Calculated properties

## zinc-blende GaP, N_P
DFT-HSE06 results
remark: at or just beyond a band edge in HSE06
(0/1−) thermodynamic transition level above the valence band edge: 2.28 eV
(0/1−) thermodynamic transition level below the conduction band edge: -0.05 eV
measured: GaP (F-43m): defect level below the conduction band = 0.01 eV (for N, isoelectronic trap (acceptor-like), N on P site), defect level below the conduction band = 0.01 eV (for N, isoelectronic acceptor, N on P site)

## tetragonal B2 C1 La1 Ni2 (No. 139), (001) facet, top layer LaC, then B
DFT-r2SCAN results
vacuum work function: 1.94 eV

## orthorhombic Cu1 S1 Sc3 (No. 63), (001) facet, top layer a half layer of ScCu, then Sc
DFT-r2SCAN results
specific surface energy: 1.46 J m-2

## PrBO3 (Pnma), B vacancy
r2SCAN with HSE06 band edges results
remark: 4f levels left out
(2+/1+) thermodynamic transition level above the valence band edge: 0.78 eV
(2+/1+) thermodynamic transition level below the conduction band edge: 5.56 eV
(1+/1−) thermodynamic transition level above the valence band edge: 2.28 eV
(1+/1−) thermodynamic transition level below the conduction band edge: 4.06 eV
(1−/2−) thermodynamic transition level above the valence band edge: 2.78 eV
(1−/2−) thermodynamic transition level below the conduction band edge: 3.57 eV

## tetragonal Au1 Ca1 Si2 Zn1 (No. 119), (101) facet, top layer Ca, then Au and, on the other side, top layer Zn, then Si
DFT-r2SCAN results
average surface energy of the two slab faces: 1.02 J m-2
mean direction-averaged surface stress (tensile positive): 0.6 N/m

## orthorhombic At1 O2 Ta1 (No. 63)
r2SCAN+rVV10 results
formation energy from the elements: -2.28 eV/atom

## tetragonal Ga2 Mg1 N4 Sn1 (No. 121), (001) facet, top layer a half layer of Ga, then 2 N
DFT-r2SCAN results
computed E_gap at the surface: 1.50 eV

## K<sub>3</sub>NbSe<sub>4</sub> (Pnma), Tm dopant on a K site, defect on 8d at 0.06, 0.55, 0.29, under the growth conditions where it forms most easily
r2SCAN+rVV10 with HSE06 band edges results
remark: further charges may be stable
E_f(q = +2, EF = E_VBM): -0.43 eV
E_f(q = +1, EF = E_VBM): 0.67 eV
E_f(q = 0, EF = E_VBM): 2.75 eV